DFT results

Formula  Space group  Case  Method  Remark  Result
fluorite-type Ga2Au  -  Au_Ga + Ga_Au antisite pair, charge: 0  r2SCAN meta-GGA  -  E_f (close antisite pair) 0.88 eV
MoIn2O6  P42/mnm  In self-interstitial  r²SCAN with HSE06 band edges  further charges may be stable  E_ZPL (hole capture, initial charge +2) 2.00 eV; d_FC (hole capture, initial charge state +2) 0.63 eV; mean phonon energy E_ph for capture of a hole by the +2 charge state 74 meV; lower bound to the Huang-Rhys S factor for hole capture at a centre in charge state +2 8.5; classical barrier ΔE_b for non-radiative hole capture in the +2 charge state 0.74 eV; PL peak position for radiative hole capture by the +2 charge state 1.37 eV